First-principles data

## LaRuAl4 (space group Pmma)
DFT-r2SCAN results
states at the Fermi level per eV per atom of its element (La 5d): 0.44
states at the Fermi level per eV per atom of its element (La 4f): 0.079
states at the Fermi level per eV per atom of its element (Ru 4d): 0.55
states at the Fermi level per eV per atom of its element (Al 3p): 0.27

## NiScSi (space group #62)
DFT-r2SCAN results
states at the Fermi level per eV per atom of its element (Sc 3d): 0.49
states at the Fermi level per eV per atom of its element (Ni 3d): 0.41
states at the Fermi level per eV per atom of its element (Si 3p): 0.30

## CuRhCa3 (space group #59)
DFT-r2SCAN results
states at the Fermi level per eV per atom of its element (Ca 3d): 0.29
states at the Fermi level per eV per atom of its element (Rh 4d): 0.30
states at the Fermi level per eV per atom of its element (Cu 3d): 0.080

## RuTiY2Si2 (space group #115)
DFT-r2SCAN results
states at the Fermi level per eV per atom of its element (Y 4d): 0.52
states at the Fermi level per eV per atom of its element (Ti 3d): 0.76
states at the Fermi level per eV per atom of its element (Ru 4d): 0.68
states at the Fermi level per eV per atom of its element (Si 3p): 0.16

## KSbO3-type Ru3Bi3O11
DFT-r2SCAN results
states at the Fermi level per eV per atom of its element (Bi 6s): 0.011
states at the Fermi level per eV per atom of its element (Bi 6p): 0.037
states at the Fermi level per eV per atom of its element (Ru 4d): 0.76
states at the Fermi level per eV per atom of its element (O 2p): 0.10

## InZnMg3 (space group #12)
DFT-r2SCAN results
states at the Fermi level per eV per atom of its element (Zn 3d): 0.005
states at the Fermi level per eV per atom of its element (In 5s): 0.093
states at the Fermi level per eV per atom of its element (In 5p): 0.43

## AlGa6 (space group #125)
DFT-r2SCAN results
states at the Fermi level per eV per atom of its element (Ga 4s): 0.089
states at the Fermi level per eV per atom of its element (Ga 4p): 0.31
states at the Fermi level per eV per atom of its element (Al 3p): 0.27

## Bi2In6Co (space group #189)
r2SCAN+rVV10 results
states at the Fermi level per eV per atom of its element (Co 3d): 1.16
states at the Fermi level per eV per atom of its element (In 5s): 0.13
states at the Fermi level per eV per atom of its element (In 5p): 0.27
states at the Fermi level per eV per atom of its element (Bi 6s): 0.066
states at the Fermi level per eV per atom of its element (Bi 6p): 0.42

## Hf3MnIr2 (space group P4/mmm)
DFT-r2SCAN results
states at the Fermi level per eV per atom of its element (Hf 5d): 0.29
states at the Fermi level per eV per atom of its element (Mn 3d): 0.17
states at the Fermi level per eV per atom of its element (Ir 5d): 0.45

## Co7Ti6 (space group #166)
DFT-r2SCAN results
states at the Fermi level per eV per atom of its element (Ti 3d): 0.89
states at the Fermi level per eV per atom of its element (Co 3d): 0.63

## Ga4InCu3Y2 (space group #115)
DFT-r2SCAN results
states at the Fermi level per eV per atom of its element (Y 4d): 0.60
states at the Fermi level per eV per atom of its element (Cu 3d): 0.11
states at the Fermi level per eV per atom of its element (In 5s): 0.014
states at the Fermi level per eV per atom of its element (In 5p): 0.17
states at the Fermi level per eV per atom of its element (Ga 4s): 0.034
states at the Fermi level per eV per atom of its element (Ga 4p): 0.28

## G-phase Ni16V6Si7
DFT-r2SCAN results
states at the Fermi level per eV per atom of its element (V 3d): 1.33
states at the Fermi level per eV per atom of its element (Ni 3d): 0.46
states at the Fermi level per eV per atom of its element (Si 3p): 0.22

## GaCu2Ba (space group #59)
DFT-r2SCAN results
states at the Fermi level per eV per atom of its element (Ba 5d): 0.60
states at the Fermi level per eV per atom of its element (Cu 3d): 0.12
states at the Fermi level per eV per atom of its element (Ga 4s): 0.039
states at the Fermi level per eV per atom of its element (Ga 4p): 0.73

## Pd2Au (space group Immm)
DFT-r2SCAN results
states at the Fermi level per eV per atom of its element (Pd 4d): 1.37
states at the Fermi level per eV per atom of its element (Au 5d): 0.36

## TcTeS (space group #216)
DFT-r2SCAN results
states at the Fermi level per eV per atom of its element (Tc 4d): 0.039
states at the Fermi level per eV per atom of its element (Te 5s): 0.005
states at the Fermi level per eV per atom of its element (Te 5p): 0.028
states at the Fermi level per eV per atom of its element (S 3p): 0.007

## Ir4Pr3Ge13 (space group #223)
DFT-r2SCAN results
states at the Fermi level per eV per atom of its element (Pr 5d): 0.39
states at the Fermi level per eV per atom of its element (Ir 5d): 0.30
states at the Fermi level per eV per atom of its element (Ge 4s): 0.061
states at the Fermi level per eV per atom of its element (Ge 4p): 0.30